Computed values

crystal & symmetry & case & method & remark & energy of substitution [eV] \\
\hline
SnC₃O₈ & C2 & point defect B_C (site 2 of 2), 1 in every 6 substituted & DFT (PBEsol) & - & -2.7 \\
ordered WS₁.₅Se₀.₅ & Pmm2 & point defect Re_W (site 3 of 4), 1 in every 8 substituted & DFT-LDA & doubtful: it includes the strain energy of another functional's geometry & 1.8 \\
sinoite (Si₂N₂O) & - & point defect Ge_Si, 1 in every 12 substituted & PW91 & doubtful: it includes the strain energy of another functional's geometry & 3.1 \\
InGa₃TeSe₃ & P3m1 & point defect Sb_Se (site 2 of 3), 1 in every 12 substituted & r²SCAN+D3(BJ) & doubtful: it includes the strain energy of another functional's geometry & 2.3 \\
InGaAl₂N₄ & I4̄ & point defect Zn_Al (site 2 of 2), 1 in every 8 substituted & PBE+D3(BJ) & doubtful: it includes the strain energy of another functional's geometry & 4.4 \\
GaAlN2 & Cm & C substituting for N (site 4 of 6), 1 in 18 & DFT (PBE) & - & 4.1 \\
AlBN2 & - & Zn substituting for B in a sheet, 1 in 8 & DFT-LDA & doubtful & 3.8 \\
Mg₄GeSiO₈ & P3m1 & point defect Sn_Mg (site 2 of 2), 1 in every 8 substituted & PET-OMat-S (machine-learned potential) & - & 3.7 \\
ScIn₃O₆ & R3 & point defect Sn_In (site 1 of 3), 1 in every 9 substituted & MACE-MPA-0 (machine-learned potential) & - & 0.3 \\
Zr2TaNbN4 & Pmm2 & Bi substituting for Nb, 1 in 4 & DFT (PBEsol) & - & 6.4 \\
ordered Sn₀.₄Si₀.₆ & C2/m & point defect Al_Sn (next to 1 Si and 3 Sn), 1 in every 12 substituted & DFT (PBEsol) & - & -0.3 \\
Ta₂AgAl₅ & P4/mmm & point defect Ga_Al (next to 2 Ag, 6 Al and 4 Ta), 1 in every 20 substituted & DFT (PBEsol) & - & 0.1 \\
willemite-II Si₃N₄ & - & point defect Ga_Si, 1 in every 12 substituted & SCAN & doubtful: it includes the strain energy of another functional's geometry & 3.3 \\
MgZn₃S₃Te & P3m1 & point defect P_Te, 1 in every 4 substituted & r²SCAN+D3(BJ)-ATM & doubtful: it includes the strain energy of another functional's geometry & 0.5 \\
PtNi₃Ge₂Si₂ & Amm2 & point defect Zn_Ni (10-fold site), 1 in every 12 substituted & PET-OMat-S (machine-learned potential) & - & 1.4 \\
TiGeSi & F222 & point defect Al_Ge, 1 in every 12 substituted & MACE-MPA-0 (machine-learned potential) & - & 0.0 \\
ordered W₀.₅Mo₀.₅Al₅ & P312 & point defect Zn_Al (site 2 of 5), 1 in every 30 substituted & DFT (PBEsol) & - & 0.6 \\
W3MoSi8 & Pmmm & Al substituting for Si (next to 5 Si and 5 W), 1 in 16 & rev-vdW-DF2 & doubtful: it includes the strain energy of another functional's geometry & 0.0 \\
LaN₃O₆ & R3m & point defect Hf_La, 1 in every 5 substituted & MACE-MPA-0 (machine-learned potential) & doubtful: it relaxed to a cell whose proportions differ from the given one's by over 8% & 2.5 \\
BTaO4 & I41/amd & Mo substituting for Ta, 1 in 6 & DFT (PBEsol) & - & 4.2 \\
MoPb₂ & P3₂12 & point defect P_Pb, 1 in every 18 substituted & PET-OMat-S (machine-learned potential) & - & -1.4 \\
Y₅Ir₃ & P4/ncc & point defect Sc_Y (10-fold site), 1 in every 20 substituted & r2SCAN meta-GGA & - & -0.3 \\
KCoO₂ & Cmme & point defect Sn_Co, 1 in every 8 substituted & DFT-LDA & - & -0.8 \\
YNbO₄ & P2/c & point defect Sc_Y, 1 in every 4 substituted & PET-MAD-S 1.6+D3(BJ) (machine-learned potential) & - & 1.0 \\